With RPBE//rev-vdW-DF2, we obtain for SiH3OH/Mo(111) (remark: the same calculation in rev-vdW-DF2 missed its lab check on binding energies) a harmonic Gibbs free energy of adsorption at 10 Pa and 200 °C of 0.10 eV, a harmonic Gibbs free energy of adsorption at 10 Pa and 300 °C of 0.35 eV and a harmonic Gibbs free energy of adsorption at 10 Pa and 400 °C of 0.60 eV.

With rev-vdW-DF2, we obtain for CH3NCH2 adsorbed at the (011) face of IrSi with Si termination (axis convention b < a < c) (remark: this method missed its lab check on binding energies) a harmonic Gibbs free energy of adsorption at 10 Pa and 200 °C of -0.38 eV, a harmonic Gibbs free energy of adsorption at 10 Pa and 300 °C of -0.11 eV and a harmonic Gibbs free energy of adsorption at 10 Pa and 400 °C of 0.15 eV.

Calculations on CH3CH2CHCH2/Ir(211) with RPBE//rev-vdW-DF2 (remark: the same calculation in rev-vdW-DF2 missed its lab check on binding energies) yield a harmonic Gibbs free energy of adsorption at 10 Pa and 200 °C of 0.28 eV, a harmonic Gibbs free energy of adsorption at 10 Pa and 300 °C of 0.55 eV and a harmonic Gibbs free energy of adsorption at 10 Pa and 400 °C of 0.82 eV.

Calculations on AlH2(hfac) adsorbed on Ru(0001) (hfac: hexafluoroacetylacetonate) with optB88-vdW//rev-vdW-DF2 (remark: the same calculation in rev-vdW-DF2 missed its lab check on binding energies; some starts fell apart, so it may be short-lived) yield a harmonic Gibbs free energy of adsorption at 10 Pa and 200 °C of -2.24 eV, a harmonic Gibbs free energy of adsorption at 10 Pa and 300 °C of -1.92 eV and a harmonic Gibbs free energy of adsorption at 10 Pa and 400 °C of -1.62 eV.

Calculations on CH3NH2/Rh(111) with r2SCAN+rVV10//rev-vdW-DF2 (remark: the same calculation in rev-vdW-DF2 missed its lab check on binding energies; the slab's lower magnetic state isn't used) yield a harmonic Gibbs free energy of adsorption at 10 Pa and 200 °C of -0.25 eV, a harmonic Gibbs free energy of adsorption at 10 Pa and 300 °C of 0.00 eV and a harmonic Gibbs free energy of adsorption at 10 Pa and 400 °C of 0.24 eV.

With rev-vdW-DF2, we obtain for MoCl3 on Si-terminated Mo3Si(110) (remark: this method missed its lab check on binding energies) a harmonic Gibbs free energy of adsorption at 10 Pa and 200 °C of -2.77 eV, a harmonic Gibbs free energy of adsorption at 10 Pa and 300 °C of -2.48 eV and a harmonic Gibbs free energy of adsorption at 10 Pa and 400 °C of -2.20 eV.

With rev-vdW-DF2, we obtain for Mo((CH3)3CN)2(N(CH3)2)2 adsorbed on Si-terminated tetragonal MoSi2(112) (remark: this method missed its lab check on binding energies) a harmonic Gibbs free energy of adsorption at 10 Pa and 200 °C of -1.15 eV, a harmonic Gibbs free energy of adsorption at 10 Pa and 300 °C of -0.76 eV and a harmonic Gibbs free energy of adsorption at 10 Pa and 400 °C of -0.38 eV.

With optB88-vdW//rev-vdW-DF2, we obtain for AlCpCl2 adsorbed on Al-terminated Al3Ta(110) (remark: the same calculation in rev-vdW-DF2 missed its lab check on binding energies) a harmonic Gibbs free energy of adsorption at 10 Pa and 200 °C of -1.07 eV, a harmonic Gibbs free energy of adsorption at 10 Pa and 300 °C of -0.79 eV and a harmonic Gibbs free energy of adsorption at 10 Pa and 400 °C of -0.52 eV.

With rev-vdW-DF2, we obtain for AlClF2 adsorbed on Al-terminated Al3Ti(110) (remark: this method missed its lab check on binding energies) a harmonic Gibbs free energy of adsorption at 10 Pa and 200 °C of -0.88 eV, a harmonic Gibbs free energy of adsorption at 10 Pa and 300 °C of -0.62 eV and a harmonic Gibbs free energy of adsorption at 10 Pa and 400 °C of -0.36 eV.

Calculations on AlH3(N(CH3)3) adsorbed on Al/Sc-terminated Al3Sc(111) with r2SCAN+rVV10//rev-vdW-DF2 (remark: the same calculation in rev-vdW-DF2 missed its lab check on binding energies; some starts fell apart, so it may be short-lived) yield a harmonic Gibbs free energy of adsorption at 10 Pa and 200 °C of -0.33 eV, a harmonic Gibbs free energy of adsorption at 10 Pa and 300 °C of -0.07 eV and a harmonic Gibbs free energy of adsorption at 10 Pa and 400 °C of 0.19 eV.